Computed values

When orthorhombic Na₃La₂(BO₃)₃ (Amm2, no. 38) is calculated with r2SCAN + SOC, the E_g (r2SCAN+SOC) is 4.42 eV. We ran r²SCAN on trigonal LiHgGaF₆ (P-31c, no. 163) and found that its m_h (∥ ab) is 2.2 m0 and its hole eff. mass (c direction) is 1.4 m0.